First-principles data

Crystal, System, Theory, Remark, Trap charge state in equilibrium with E_F at E_v of 4H-SiC [e], Equilibrium defect charge with E_F aligned to the bottom of the conduction band of 4H-SiC [e]
B_C near the interface of SiO2 with the polar (0001) and (000-1) faces of 4H-SiC, "1.3 Å into the 4H-SiC from interface 1, the Si face, (0001), of 4H-SiC against SiO2", DFT-HSE06, one site in one model; shallow levels aren't counted, 0.00, -1